Simulation summary

hexagonal lanthanum oxide, Ti_La center, charge 0, spin 1/2, about Cs symmetry, nucleus: La with 7 O at 2.34 to 2.73 Å, 3.42 Å from the atom with the most spin, mean of 2 alike by r²SCAN on HSE06 geometries (remark: hardly checked against measurements for such a metal; the isotropic part lacks core polarization) => ¹³⁹La Fermi contact hyperfine coupling 0.09 MHz, anisotropic ¹³⁹La hyperfine coupling constant b (A∥ = a + 2b) -0.02 MHz